DFT results

HfFeIr₄Zn₂ (space group #123) | r²SCAN with spin–orbit coupling | orbital moment μ_L of Ir for spins parallel to the c axis 0.031 μ_B | orbital moment of Hf for a-axis magnetisation -0.009 μ_B | orbital moment of Fe for a-axis magnetisation 0.105 μ_B | orbital moment of Ir for a-axis magnetisation 0.029 μ_B
Ga₇Se₁₀ (space group #155), electron carriers | hybrid DFT (HSE06) | Seebeck coefficient at 300 K and a carrier concentration of 1e+21 cm⁻³ -60 μV K⁻¹
GeO₂ (space group #40), at 600 K | DFT (r2SCAN) | κ_L along a 3.2 W/mK | lattice contribution to the b-axis thermal conductivity 2.7 W/mK | κ_ph ∥ c 5.4 W/mK
NbN deposited on AlAs (110) | DFT (r2SCAN) | areal energy density of the interface 1.24 J m⁻²